[r²SCAN] a-InGaZnO₄ (low density, 5.24 g/cc), In atom (neighbours O at 2.03, 2.08, 2.09, 2.17 and 2.36 Å; nearest metal Zn at 3.03 Å; 2.63 Å from the defect) at interstitial H (charge +1; as a hydroxyl; nearest metals Ga at 2.3 Å, Zn at 2.5 Å, In at 2.6 Å, Ga at 2.8 Å and Zn at 3.4 Å) (remark: such values missed their lab check, which had only other elements; a learned potential made the glass; includes a lasting rearrangement of the glass): quadrupole coupling C_Q of ¹¹⁵In = 243 MHz, field-gradient asymmetry η = 0.51